{"formula": "SrLaAu4", "sg": "Cmmm, No. 65", "xc": "r2SCAN", "theoretical electronic band gap [eV]": 0.00}
{"formula": "CsCdP", "sg": "P4/nmm, No. 129", "xc": "r2SCANh", "theoretical electronic band gap [eV]": 1.18}
{"formula": "AgTlS", "sg": "P4/nmm, No. 129", "xc": "HSE06", "theoretical electronic band gap [eV]": 1.15}
{"formula": "CdGaAlSeS2Te", "sg": "P1, No. 1", "case": "constrained to the MgGaAlSeS2Te lattice", "xc": "PBEsol", "theoretical electronic band gap [eV]": 1.58}
{"formula": "HfNbGe2", "sg": "Imm2, No. 44", "case": "constrained to the HfMoGe2 lattice", "xc": "HSE06", "theoretical electronic band gap [eV]": 0.00}
{"formula": "Zr2PbGeS6Se2", "sg": "Cm", "case": "at 1.5 GPa", "xc": "PBEsol0", "theoretical electronic band gap [eV]": 1.53}
{"formula": "Mg2AlGa3O8", "sg": "R-3m", "xc": "r2SCAN", "theoretical electronic band gap [eV]": 4.34}
{"formula": "Ag2CuAl", "sg": "Imm2, No. 44", "xc": "HSE12s", "theoretical electronic band gap [eV]": 0.00}
{"formula": "MgSbSe2I", "sg": "C2/m, No. 12", "case": "+0.8% axial strain in the [100] direction", "xc": "HISS", "theoretical electronic band gap [eV]": 2.20}
{"formula": "ordered Ta0.5Nb0.5W0.5Mo0.5", "sg": "I4/mmm, No. 139", "case": "ε_biax = -0.5% in the (001) plane", "xc": "optPBE-vdW", "theoretical electronic band gap [eV]": 0.00}
{"formula": "ZrGeO4", "sg": "Cmmm", "xc": "RS-DDH", "theoretical electronic band gap [eV]": 3.40}
{"formula": "ordered Mg0.25Hg0.25Zn0.5Te", "sg": "I-42m, No. 121", "xc": "DD-r2SCANH", "theoretical electronic band gap [eV]": 2.06}
{"formula": "ordered MgSe0.8Te0.2", "sg": "R3m, No. 160", "xc": "r2SCAN+rVV10", "theoretical electronic band gap [eV]": 2.13}
{"formula": "Si3CO8", "sg": "C2, No. 5", "xc": "PBEsol", "theoretical electronic band gap [eV]": 6.05}
{"formula": "ordered Mg0.5Zn0.5O", "sg": "P-4m2, No. 115", "case": "ε_biax = +1% in the (001) plane", "xc": "HLE17", "theoretical electronic band gap [eV]": 3.26, "experiment": "Mg0.5Zn0.5O (alloy): band gap = 4.5 eV (film, metastable solid solution)"}
{"formula": "Li2HgBr4", "sg": "I-42m, No. 121", "case": "under 1.5 GPa", "xc": "M06", "theoretical electronic band gap [eV]": 4.19}
{"formula": "Ta2WMo3", "sg": "P4/mmm", "xc": "r2SCAN", "theoretical electronic band gap [eV]": 0.00}
{"formula": "ordered CuAl0.5Ga0.5SSe", "sg": "C2, No. 5", "xc": "r2SCAN", "theoretical electronic band gap [eV]": 1.34}
{"formula": "TiInSi", "sg": "Cmcm, No. 63", "xc": "r2SCAN+SOC", "theoretical electronic band gap [eV]": 0.00}
{"formula": "Pd7Cd", "sg": "Fm-3m, No. 225", "xc": "HISS", "theoretical electronic band gap [eV]": 0.00}
{"formula": "K2AuAs", "sg": "Cmcm", "xc": "GW (G0W0 from HSE06)", "theoretical electronic band gap [eV]": 1.86}
{"formula": "In2Ga2AsP2Sb", "sg": "P2", "xc": "r2SCAN", "theoretical electronic band gap [eV]": 0.29}
{"formula": "Hg3ZnSe2Te2", "sg": "Amm2", "case": "on the lattice of Cd3ZnSe2Te2", "xc": "HISS", "theoretical electronic band gap [eV]": 0.54}
{"formula": "Sc4PdNi2Cu", "sg": "R-3m", "xc": "HSE06", "theoretical electronic band gap [eV]": 0.00}
{"formula": "AlB2As3", "sg": "I-4m2, No. 119", "case": "under 2.5 GPa", "xc": "AM05", "theoretical electronic band gap [eV]": 0.69}
{"formula": "2H-SiC", "sg": "P63mc", "case": "+0.5% uniaxial strain along [11-20]", "xc": "SOGGA11-X", "theoretical electronic band gap [eV]": 5.06, "experiment": "unstrained SiC (2H, P63mc): band gap = 3.33 eV (indirect, exciton gap)"}
{"formula": "CaIn2Se4", "sg": "Fd-3m", "xc": "TASK", "theoretical electronic band gap [eV]": 2.31}
{"formula": "Si7C", "sg": "P-4m2, No. 115", "case": "ε_biax = +0.5% in the (001) plane", "xc": "HSE06", "remark": "doubtful", "theoretical electronic band gap [eV]": 0.33}
{"formula": "Li3N", "sg": "Pm-3m", "case": "-2% uniaxial strain along [001]", "xc": "DD-r2SCANH", "theoretical electronic band gap [eV]": 2.26, "experiment": "unstrained Li3N (P6/mmm): band gap = 2.2 eV (300 K)"}
{"formula": "BiNbO4", "sg": "Cmc21", "xc": "B3LYP", "theoretical electronic band gap [eV]": 4.04, "experiment": "BiNbO4 (phase not stated): band gap = 2.6 eV"}
{"formula": "Mg6ZnO7", "sg": "I4/mmm", "case": "+2.4% biaxial strain in the (110) plane", "xc": "HSEsol", "theoretical electronic band gap [eV]": 4.36}
{"formula": "YSc3GaN5", "sg": "R3m, No. 160", "xc": "PBE0+SOC", "theoretical electronic band gap [eV]": 2.01}